Task: estimate the rev-vdW-DF2//r2SCAN+rVV10 result for 1,3-dimethylimidazol-2-ylidene adsorbed on hydroxylated anatase TiO2(001), with 4.7 terminal OH per nm² (non-dissociative adsorption, θ = 0.78 nm⁻²) (remark: not checked against measurements; the real surface's reconstruction is left out; at best metastable, as a reacted form is lower in r2SCAN+rVV10).
Answer: adsorption energy (negative if bound) -1.31 eV

Task: estimate the r2SCAN+rVV10 result for HCHO/α-cristobalite SiO₂(101), single-silanol density 4.9 nm⁻² (non-dissociative adsorption, θ = 0.61 nm⁻²) (remark: this method missed its lab check; at best metastable, as a reacted form is lower in r2SCAN+rVV10).
Answer: adsorption energy (negative if bound) -0.58 eV